{"formula": "Ni3 Si1", "sg": "Pm-3m", "case": "γ-line for a rigid shift of 1/6[11-2] on the (111) plane, cut between adjacent atomic planes with a spacing of 2.00 Å", "xc": "PBEsol on r²SCAN geometries", "remark": "not checked against measurements", "fault energy after the whole slip (relaxed only along the normal) [mJ/m²]": 693}
{"formula": "Pt", "sg": "Fm-3m", "case": "γ-line for a rigid shift of 1/6[11-2] on the (111) plane, ε_∥ = −2% (biaxial, in-plane, tension positive)", "xc": "PBEsol on r²SCAN geometries", "remark": "not checked against measurements", "fault energy after the whole slip (relaxed only along the normal) [mJ/m²]": 240}
{"formula": "Al1 Ir1", "sg": "Pm-3m", "case": "γ-line for a rigid shift of 1/2[1-11] on the (110) plane, biaxially stretched by 2% in the plane", "xc": "PBEsol on r²SCAN geometries", "remark": "not checked against measurements", "fault energy after the whole slip (relaxed only along the normal) [mJ/m²]": 1540}
{"formula": "Al1 Rh1", "sg": "Pm-3m", "case": "γ-line for a rigid shift of 1/2[1-11] on the (110) plane", "xc": "RPBE on r²SCAN geometries", "remark": "not checked against measurements", "fault energy after the whole slip (relaxed only along the normal) [mJ/m²]": 1131}
{"formula": "Ga1 Ni1", "sg": "Pm-3m", "case": "γ-line for a rigid shift of 1/2[11-1] on the (112) plane", "xc": "PBEsol on r²SCAN geometries", "remark": "not checked against measurements", "fault energy after the whole slip (relaxed only along the normal) [mJ/m²]": 690}